Computed values

[r²SCAN+D3(BJ)] Th2S2SeH2 in R-3m: lattice constant a = 4.020 Å, c-axis lattice parameter = 30.70 Å, crystal density = 7.062 g cm⁻³, mean NN distance = 2.552 Å, average interlayer spacing = 10.23 Å